trigonal RbTa(PO4)2 (P-3) | DFT-r2SCAN | modulus of rigidity 23 GPa | Young modulus 51 GPa
Ca2HfZr2C3O2 (I4/mmm) | DFT-r2SCAN | calculated density 6.37 g cm⁻³ | E_hull (compound itself excluded from the hull) 96 meV/atom | cohesive energy per atom 6.85 eV atom⁻¹ | DOS at EF 0.07 per eV per atom
tetragonal WMo2O6 (P42/mnm) | r2SCAN+U | modulus of rigidity 79 GPa | Young modulus 210 GPa
monoclinic Rb2SiBr4 (P21/m) | DFT-HSE06 | calculated smallest direct band-gap energy Eg,dir 4.12 eV | calculated band gap including spin-orbit coupling 4.04 eV
orthorhombic CsLa2AgTe4 (Cmcm) | r2SCAN+rVV10 | ΔEf -1.50 eV atom⁻¹
tetragonal CuCd2MnS4 (I-42m), neutral Cu vacancy defect, Cu-rich conditions | DFT-r2SCAN | formation enthalpy 1.79 eV
triclinic MoSeCl (P-1) | r2SCAN+rVV10 | mean atomic volume 20.9 A^3/atom
trigonal CsSc5Al2Hf2N10 (P-3m1) | DFT-HSE06 | calculated band gap Eg 0.87 eV